DFT results

crystal, system, theory, remark, result
"C2H6 on F- and NH-terminated β-Si3N4(0001) (6.0 and 6.0 per nm², respectively)", "coverage 0.67 per nm², intact", rev-vdW-DF2//r2SCAN+rVV10, not checked against measurements, adsorption energy (negative if bound) -0.22 eV
the reaction Ti(NH3)I4* → Ti(NH2)I4* + H* on N/Ti-terminated TiN(100), -, rev-vdW-DF2, this method missed its lab check, activation barrier from the adsorbed reactant 1.57 eV
gas-phase EI fragmentation pathway ScI2(OH) + e⁻ → [ScI2]⁺ + OH + 2e⁻, -, r2SCAN-D4//ωB97X-D3(BJ), not checked against measurements, thermochemical threshold energy at 0 K 12.25 eV
CH3O adsorbed on Si-terminated tetragonal WSi2(112), 1.24 nm² cell, rev-vdW-DF2, -, work function (0.8 per nm²) 4.46 eV; mean Bader charge per adsorbate (0.8 per nm²) -0.81 e; work function (2.4 per nm²) 4.27 eV; mean Bader charge per adsorbate (2.4 per nm²) -0.81 e; work function (4.8 per nm²) 4.10 eV; mean Bader charge per adsorbate (4.8 per nm²) -0.81 e
"Si(100)-(2×1) with two H per dimer, one on each dimer atom", "MoO2Br2 adsorbed, 1.18 nm² cell", r2SCAN+rVV10, -, "change in the cell's dipole moment on adsorption (positive if its positive end points outward) -0.02 e Å; zero-point correction to the adsorption energy 0.01 eV; harmonic entropy of adsorption (250 °C, 1 bar) -173 J/(mol K)"
organosilicate glass (SiCOH) with one methyl group to each Si (modelled as Si22C22O33H66), "one Xe atom, at one cell's lowest site, centred 2.66 Å from the nearest atom of the undisturbed glass, closest contact Xe to H 2.84 Å, at rest", r2SCAN+rVV10, the glass is a bond-switching model, harmonic wavenumber of the guest with the glass held still (highest mode) 70 cm-1; harmonic wavenumber of the guest with the glass held still (2nd highest mode) 50 cm-1; harmonic wavenumber of the guest with the glass held still (3rd highest mode) 50 cm-1
"Zr-doped Sr4Ti3O10 (Ruddlesden-Popper phase, 1 Ti replaced per 2 formula units)", "stress-free, space group C2/m, the ideal Ruddlesden-Popper cell's axes a ≤ b, single domain at 0 K and fixed strain", r2SCAN+rVV10 with PBEsol's Born charges and ε∞, this method missed its lab check, permittivity between fields of ±1 MV/cm (along a) 119; polarization induced by 1 MV/cm (along a) 10.46 μC/cm²; energy density stored at 1 MV/cm (along a) 4.37 J/cm³
gas-phase dissociative electron attachment e⁻ + NEt3 → NEt2⁻ + C2H5, parent molecule: triethylamine, ωB97M-V//ωB97X-D3(BJ), not checked against measurements, thermochemical threshold energy at 0 K 2.47 eV
gas-phase ion-pair formation e⁻ + GaMe2(NH2) → GaMe(NH2)⁺ + CH3⁻ + e⁻, -, CCSD(T)//ωB97X-D3(BJ), not checked against measurements, thermochemical threshold energy at 0 K 9.57 eV
glassy Ga2O3, "Ga atom (bonded to 5 O; 3.84 Å from the defect) at an O vacancy (charge +2; the missing O was bonded to 3 Ga; nearest metals Ga at 1.8 Å, Ga at 2.2 Å, Ga at 2.4 Å, Ga at 2.4 Å and Ga at 3.2 Å)", DFT (r2SCAN), such values missed their lab check; a learned potential made the glass; includes a lasting rearrangement of the glass, quadrupole coupling C_Q of ⁷¹Ga 5.8 MHz; field-gradient asymmetry η 0.70
glassy In2O3, "O atom (bonded to 4 In; 3.35 Å from the defect) at interstitial H (charge +1; as a hydroxyl; nearest metals In at 2.6 Å, In at 2.8 Å, In at 2.9 Å, In at 3.2 Å and In at 3.3 Å)", LAK on r2SCAN geometries, such values missed their lab check; a learned potential made the glass, quadrupole coupling C_Q of ¹⁷O 1.67 MHz
CsCl-type PdAl, -, hybrid DFT (HSE06), not checked against measurements, ballistic conductance per area (across the (001) plane) 0.907 ×10¹⁵ S/m²; ballistic conductance per area (across the (110) plane) 0.922 ×10¹⁵ S/m²; ballistic conductance per area (across the (111) plane) 0.957 ×10¹⁵ S/m²; ballistic conductance per area (mean over all planes) 0.927 ×10¹⁵ S/m²
a Si dangling bond (backed by two O and one Si) near the interface of SiO2 on Si0.75Ge0.25(110) strained to Si, "1.4 Å into the amorphous SiO2 from interface 1, total charge +1, reaction: Si-H → bare Si + H in a nearby bond", r2SCAN + transition-state theory with a kT/h prefactor, one path at one site in one model; the same calculation in HSE06 missed its lab check, log10 of the zero-point-corrected reverse rate per second (at 125 °C) 8.2; log10 of the zero-point-corrected reverse rate per second (at 400 °C) 10.4
clean (0001) facet of Ru, "reaction EtSH → C2H5S* + H* (EtSH = ethanethiol), 1.01 nm² cell, gas at 10 Pa", transition-state theory on r2SCAN+rVV10, this method missed its lab check on sticking probabilities, log10 of the prefactor of the reaction from the adsorbed state in s⁻¹ (250 °C) 12.5; log10 of the rate constant of the reaction from the adsorbed state in s⁻¹ (250 °C) 11.1
junction of face-centered cubic copper (111) and hexagonal close-packed ruthenium (0001), "listed from the bottom up, matched at 16:13 surface cells, strained by up to 1.9%, each crystal's close-packed rows turned from the last one's by 14°", RPBE, the same calculation in r2SCAN missed its lab check; an idealized interface, work of adhesion (between the lower Cu and the upper Ru) 2.65 J/m²
gas-phase dissociative electron attachment e⁻ + RhCp(thf) → Rh(thf)⁻ (as loosely held pieces) + Cp, thf: tetrahydrofuran, r2SCAN-D4//ωB97X-D3(BJ), not checked against measurements, thermochemical threshold energy at 0 K 2.71 eV